First-principles data

Ca4Cu2SO5 (C2/m)
functional: MACE-MPA-0 (machine-learned potential)
remark: doubtful: the cell and its end members may not have kept one structure
energy of mixing from Ca2CuO3 and Ca2CuS3 in the Immm structure: 48.72 meV/atom